[RPBE + transition-state theory with r²SCAN vibrations] NbSi2 (P6222), stoichiometric crystal (remark: the same calculation in r2SCAN missed its lab check on diffusion in compounds; a lower path may exist): Arrhenius activation energy at 300 °C of the net-transport (not tracer) diffusivity of Nb (in the basal plane) = 6.16 eV, log10 of the net-transport (not tracer) diffusivity of Nb in cm²/s at 100 °C (in the basal plane) = -83.0, log10 of the net-transport (not tracer) diffusivity of Nb in cm²/s at 300 °C (in the basal plane) = -54.0, log10 of the net-transport (not tracer) diffusivity of Nb in cm²/s at 400 °C (in the basal plane) = -45.9
[RPBE + transition-state theory with r²SCAN vibrations] niobium trialuminide (I4/mmm, tetragonal), tetragonal D0_22, Nb excess of 0.2 at.% (remark: the same calculation in r2SCAN missed its lab check on diffusion in compounds; leaves out a mechanism that could be faster; a lower path may exist): Arrhenius activation energy at 300 °C of the net-transport (not tracer) diffusivity of Nb (in the basal plane) = 2.32 eV, log10 of the net-transport (not tracer) diffusivity of Nb in cm²/s at 100 °C (in the basal plane) = -35.5, log10 of the net-transport (not tracer) diffusivity of Nb in cm²/s at 300 °C (in the basal plane) = -24.5, log10 of the net-transport (not tracer) diffusivity of Nb in cm²/s at 400 °C (in the basal plane) = -21.5